When orthorhombic Sc2Zn5Al (Amm2) is calculated with DFT (r2SCAN), the bare intraband plasma frequency ħω_p is 4.63 eV, the lowest of the three principal unscreened plasma energies is 3.85 eV, the lowest plasmon frequency is 14.06 eV, the plasmonic quality factor −ε_1/ε_2 at 633 nm is 0.47, the solar absorptance α_s (opaque) is 37 % and the visible light transmittance of a 10 nm film is 28 %.
When monoclinic Sc4GeTe2S (P2/m) is calculated with DFT (r2SCAN), the bare intraband plasma frequency ħω_p is 3.24 eV, the lowest of the three principal unscreened plasma energies is 2.10 eV, the lowest plasmon frequency is 17.25 eV, the solar absorptance α_s (opaque) is 59 %, the visible light transmittance of a 10 nm film is 41 % and the width of the hyperbolic region is 0.34 eV.
When tetragonal Co2InGa (P4/mmm) is calculated with DFT (r2SCAN), the bare intraband plasma frequency ħω_p is 3.22 eV, the lowest plasmon frequency is 14.67 eV, the solar absorptance α_s (opaque) is 47 %, the visible light transmittance of a 10 nm film is 30 % and the average interband ε₂ between 800 and 2500 nm is 32.
When orthorhombic Ag2Au5Sb (Cmmm) is calculated with DFT (r2SCAN), the bare intraband plasma frequency ħω_p is 5.51 eV, the lowest of the three principal unscreened plasma energies is 5.36 eV, the plasmonic quality factor −ε_1/ε_2 at 633 nm is 1.2, the solar absorptance α_s (opaque) is 26 %, the visible light transmittance of a 10 nm film is 31 % and the width of the hyperbolic region is 0.00 eV.
When tetragonal Ca3HfRh4 (P4/mmm) is calculated with DFT (r2SCAN), the bare intraband plasma frequency ħω_p is 4.89 eV, the lowest plasmon frequency is 11.09 eV, the plasmonic quality factor −ε_1/ε_2 at 633 nm is 0.68, the solar absorptance α_s (opaque) is 37 %, the visible light transmittance of a 10 nm film is 42 % and the width of the hyperbolic region is 0.00 eV.
We ran r2SCAN+rVV10 on monoclinic TaS3 (C2/m) and found that its bare intraband plasma frequency ħω_p is 2.04 eV, its lowest of the three principal unscreened plasma energies is 0.35 eV, its lowest plasmon frequency is 0.99 eV, its interband threshold energy E_ib is 0.60 eV, its optical transparency window width ΔE above the plasmon is 0.08 eV and its solar absorptance α_s (opaque) is 69 %.
We ran DFT (r2SCAN) on orthorhombic ZrGaGe (Cmcm) and found that its bare intraband plasma frequency ħω_p is 4.85 eV, its lowest of the three principal unscreened plasma energies is 3.89 eV, its lowest plasmon frequency is 16.96 eV, its solar absorptance α_s (opaque) is 45 %, its visible light transmittance of a 10 nm film is 18 % and its width of the hyperbolic region is 0.00 eV.
We ran DFT (r2SCAN) on Sr2Rh3Ge (R-3m) and found that its bare intraband plasma frequency ħω_p is 4.00 eV, its lowest of the three principal unscreened plasma energies is 3.74 eV, its lowest plasmon frequency is 11.57 eV, its plasmonic quality factor −ε_1/ε_2 at 633 nm is 0.22, its solar absorptance α_s (opaque) is 41 % and its visible light transmittance of a 10 nm film is 26 %.
We ran DFT (r2SCAN) on hexagonal Ti4RhC2Se (P-6m2) and found that its bare intraband plasma frequency ħω_p is 3.09 eV, its lowest of the three principal unscreened plasma energies is 1.87 eV, its lowest plasmon frequency is 20.58 eV, its solar absorptance α_s (opaque) is 45 %, its visible light transmittance of a 10 nm film is 25 % and its width of the hyperbolic region is 0.00 eV.
When CaNiRhSi2 (I-4m2) is calculated with DFT (r2SCAN), the bare intraband plasma frequency ħω_p is 4.41 eV, the lowest of the three principal unscreened plasma energies is 4.33 eV, the lowest plasmon frequency is 16.43 eV, the plasmonic quality factor −ε_1/ε_2 at 633 nm is 0.32, the solar absorptance α_s (opaque) is 41 % and the visible light transmittance of a 10 nm film is 38 %.
When cubic VW (Pm-3m) is calculated with DFT (r2SCAN), the bare intraband plasma frequency ħω_p is 7.79 eV, the lowest plasmon frequency is 12.11 eV, the solar absorptance α_s (opaque) is 35 %, the visible light transmittance of a 10 nm film is 18 % and the average interband ε₂ between 800 and 2500 nm is 24.
When tetragonal FePt3 (I4/mmm) is calculated with DFT (r2SCAN), the bare intraband plasma frequency ħω_p is 4.87 eV, the lowest of the three principal unscreened plasma energies is 4.59 eV, the plasmonic quality factor −ε_1/ε_2 at 633 nm is 0.23, the solar absorptance α_s (opaque) is 32 %, the visible light transmittance of a 10 nm film is 13 % and the width of the hyperbolic region is 0.00 eV.
When PtCuZn2 (Pmmn) is calculated with DFT (r2SCAN), the bare intraband plasma frequency ħω_p is 7.39 eV, the lowest of the three principal unscreened plasma energies is 6.08 eV, the lowest plasmon frequency is 12.22 eV, the plasmonic quality factor −ε_1/ε_2 at 633 nm is 1.6, the solar absorptance α_s (opaque) is 25 % and the visible light transmittance of a 10 nm film is 40 %.
When A15 Nb3Al is calculated with DFT (r2SCAN), the bare intraband plasma frequency ħω_p is 4.37 eV, the lowest plasmon frequency is 19.22 eV, the plasmonic quality factor −ε_1/ε_2 at 633 nm is 0.10, the solar absorptance α_s (opaque) is 36 %, the visible light transmittance of a 10 nm film is 18 % and the average interband ε₂ between 800 and 2500 nm is 44.
When Ca3Pd2Zn4 (C2/m) is calculated with DFT (r2SCAN), the bare intraband plasma frequency ħω_p is 4.60 eV, the lowest of the three principal unscreened plasma energies is 4.19 eV, the lowest plasmon frequency is 10.98 eV, the plasmonic quality factor −ε_1/ε_2 at 633 nm is 1.0, the solar absorptance α_s (opaque) is 29 % and the visible light transmittance of a 10 nm film is 38 %.
We ran r2SCAN+rVV10 on monoclinic Sr4AuBi2Sb2 (C2/m) and found that its bare intraband plasma frequency ħω_p is 1.85 eV, its lowest of the three principal unscreened plasma energies is 0.37 eV, its lowest plasmon frequency is 10.98 eV, its interband threshold energy E_ib is 0.53 eV, its solar absorptance α_s (opaque) is 59 % and its visible light transmittance of a 10 nm film is 26 %.
When cubic V6IrPd (Pm-3) is calculated with DFT (r2SCAN), the bare intraband plasma frequency ħω_p is 3.24 eV, the lowest plasmon frequency is 10.66 eV, the plasmonic quality factor −ε_1/ε_2 at 633 nm is 0.33, the solar absorptance α_s (opaque) is 33 %, the visible light transmittance of a 10 nm film is 13 % and the average interband ε₂ between 800 and 2500 nm is 69.
When tetragonal YSc2AuN (P4/mmm) is calculated with DFT (r2SCAN), the bare intraband plasma frequency ħω_p is 2.44 eV, the lowest of the three principal unscreened plasma energies is 1.95 eV, the lowest plasmon frequency is 12.65 eV, the solar absorptance α_s (opaque) is 56 %, the visible light transmittance of a 10 nm film is 34 % and the width of the hyperbolic region is 0.00 eV.
We ran DFT (r2SCAN) on monoclinic Au4GaSn2Sb (P2/m) and found that its bare intraband plasma frequency ħω_p is 8.63 eV, its lowest of the three principal unscreened plasma energies is 8.13 eV, its lowest plasmon frequency is 10.32 eV, its plasmonic quality factor −ε_1/ε_2 at 633 nm is 1.0, its solar absorptance α_s (opaque) is 16 % and its visible light transmittance of a 10 nm film is 15 %.
When orthorhombic WRh2Ir (Ama2) is calculated with DFT (r2SCAN), the bare intraband plasma frequency ħω_p is 4.38 eV, the lowest of the three principal unscreened plasma energies is 4.32 eV, the solar absorptance α_s (opaque) is 38 %, the visible light transmittance of a 10 nm film is 8 %, the width of the hyperbolic region is 0.00 eV and the average interband ε₂ between 800 and 2500 nm is 39.
We ran DFT (r2SCAN) on orthorhombic NaAuSn (Pnma) and found that its bare intraband plasma frequency ħω_p is 4.00 eV, its lowest of the three principal unscreened plasma energies is 3.21 eV, its lowest plasmon frequency is 10.82 eV, its plasmonic quality factor −ε_1/ε_2 at 633 nm is 0.17, its solar absorptance α_s (opaque) is 40 % and its visible light transmittance of a 10 nm film is 23 %.
We ran DFT (r2SCAN) on orthorhombic Ag5AuZn6 (Immm) and found that its bare intraband plasma frequency ħω_p is 8.58 eV, its lowest of the three principal unscreened plasma energies is 8.29 eV, its plasmonic quality factor −ε_1/ε_2 at 633 nm is 2.2, its solar absorptance α_s (opaque) is 17 %, its visible light transmittance of a 10 nm film is 40 % and its width of the hyperbolic region is 0.00 eV.
When tetragonal LaRhPdAl2 (P4/nmm) is calculated with DFT (r2SCAN), the bare intraband plasma frequency ħω_p is 3.89 eV, the lowest of the three principal unscreened plasma energies is 3.02 eV, the lowest plasmon frequency is 13.33 eV, the plasmonic quality factor −ε_1/ε_2 at 633 nm is 0.23, the solar absorptance α_s (opaque) is 38 % and the visible light transmittance of a 10 nm film is 31 %.
When tetragonal Mg2Rh5Si2As (P4/mbm) is calculated with DFT (r2SCAN), the bare intraband plasma frequency ħω_p is 3.32 eV, the lowest of the three principal unscreened plasma energies is 2.17 eV, the lowest plasmon frequency is 19.50 eV, the solar absorptance α_s (opaque) is 43 %, the visible light transmittance of a 10 nm film is 23 % and the width of the hyperbolic region is 0.00 eV.